We ran HSE06 hybrid DFT on an O vacancy near the interface between monoclinic HfO2(001) and amorphous SiO2, HfO2 on top (interface 1, 0.7 Å deep in the monoclinic HfO2) (remark: one site in one model; a metastable level; the defect moves or rebonds away from this site; this method missed its lab check) and found that its transition level above valence band of monoclinic HfO2 (+2/+1) is 4.80 eV.